First-principles data

| formula | case | theory | remark | built-in bias from the top-minus-bottom electron barrier difference at zero electric displacement [V] |
|---|---|---|---|---|
| ferroelectric Pca2_1 ZrO2(001) film sandwiched between Ti-terminated TiN(111) electrodes under short-circuit conditions | 8 cation planes thick, rock-salt TiN strained to fit the film, abrupt single-domain model, polarization counted from cubic fluorite, with 1/2 H added for each outermost cation at its top interface | RPBE on r²SCAN+rVV10 geometries | not checked against measurements; a band edge is near the Fermi level in r2SCAN+rVV10, so carriers may spill into the film; electrons in the film probably pin an interface's barrier; such voltages were far off in lab checks, mostly with the wrong sign | 0.09 |
| Ir(111)/Pca2_1-Hf0.5Zr0.5O2(111)/Ir(111) junction in short circuit | 6 cation planes thick, ordered alloy, fcc Ir strained to fit the film, abrupt single-domain model, polarization counted from cubic fluorite, with 1/2 O added for each outermost cation at its top interface | r²SCAN+rVV10 | not checked against measurements; such voltages were far off in lab checks, mostly with the wrong sign | 0.54 |
| polar tetragonal (P4mm) PbTiO3(001) slab between the (001) faces of two short-circuited rhodium electrodes | N = 16 cation planes, terminations TiO2 (bottom) and PbO (top), Rh electrodes, fcc, in-plane lattice set by the film, sharp interfaces, single domain | RPBE on r²SCAN+rVV10 geometries | not checked against measurements; carriers spilled into the film in r2SCAN+rVV10, so barriers and fields reflect a pinned band edge, not the interface; such voltages were far off in lab checks, mostly with the wrong sign | 0.70 |